r2SCAN+U gives cubic Rb$_{2}$UTaO$_{6}$ (No. 225) a magnetic moment per atom of 0.00 μB per atom. r²SCAN gives monoclinic K$_{2}$IrH$_{2}$F$_{8}$ (No. 14) a magnetic moment per atom of 0.08 μB per atom. r²SCAN predicts that monoclinic V$_{3}$CrC (No. 12) has a magnetic moment per atom of 0.00 μB per atom. r2SCAN+U gives Fe5(PO4)2(P2O7)2 (P21) a magnetic moment per atom of 0.12 μB per atom. r²SCAN predicts that orthorhombic Sc$_{3}$NiZn (No. 63) has a magnetic moment per atom of 0.00 μB per atom. r²SCAN gives PdHfF6 (R-3) a magnetic moment per atom of 0.00 μB per atom. r²SCAN gives rhombohedral Fr$_{2}$Cu$_{3}$SnF$_{12}$ (No. 166) a magnetic moment per atom of 0.06 μB per atom. r2SCAN+rVV10 gives monoclinic Sc$_{3}$Br$_{7}$Cl (No. 8) a magnetic moment per atom of 0.09 μB per atom. r²SCAN gives cubic Cu$_{6}$InO$_{8}$ (No. 225) a magnetic moment per atom of 0.06 μB per atom. r2SCAN+U gives trigonal Ac$_{3}$Cu$_{2}$MnO$_{9}$ (No. 164) a magnetic moment per atom of 0.00 μB per atom. r²SCAN gives orthorhombic FePd$_{5}$Au$_{6}$ (No. 71) a magnetic moment per atom of 0.35 μB per atom. r²SCAN predicts that cubic YTiCo$_{4}$ (No. 216) has a magnetic moment per atom of 0.60 μB per atom. r²SCAN predicts that Na4Rh3TcS8 (R-3m) has a magnetic moment per atom of 0.00 μB per atom. r²SCAN predicts that orthorhombic Pb$_{3}$IrO$_{7}$ (No. 63) has a magnetic moment per atom of 0.00 μB per atom. r2SCAN+rVV10 gives monoclinic Ba$_{5}$VN$_{5}$ (No. 12) a magnetic moment per atom of 0.00 μB per atom. r²SCAN gives triclinic Ti$_{3}$Se$_{5}$ (No. 2) a magnetic moment per atom of 0.10 μB per atom. r2SCAN+rVV10 gives monoclinic In$_{2}$AlCrTe$_{6}$ (No. 15) a magnetic moment per atom of 0.00 μB per atom. r²SCAN gives MgTi2Mo (P4/mmm) a magnetic moment per atom of 0.00 μB per atom. r2SCAN+U predicts that Sc2V3O8 (P-1) has a magnetic moment per atom of 0.00 μB per atom. r2SCAN+U predicts that orthorhombic NaCa$_{2}$VF$_{8}$ (No. 65) has a magnetic moment per atom of 0.17 μB per atom. r2SCAN+rVV10 predicts that hexagonal Cs$_{5}$PtAs$_{2}$ (No. 194) has a magnetic moment per atom of 0.12 μB per atom. r2SCAN+U gives K2CaCu6O2(AsO4)4 (C2) a magnetic moment per atom of 0.06 μB per atom. r2SCAN+rVV10 gives FrAmS2 (R-3m) a magnetic moment per atom of 1.50 μB per atom. r2SCAN+U predicts that Cs3Na2PuCl9 (P-3m1) has a magnetic moment per atom of 0.27 μB per atom.